Calculated properties

RPBE run on CsBaFe4As4 (space group Cmmm), (010) surface finished: E_ads(H) from RPBE = -0.07 eV, *OH adsorption energy ΔE from RPBE = -1.40 eV, ΔE_H* − ΔE_OH* from RPBE = 1.32 eV
DFT (PBEsol) run on monoclinic Ca2CrNbO6 (space group P2_1/c, #14), (111) face finished: specific surface energy = 1.39 J m-2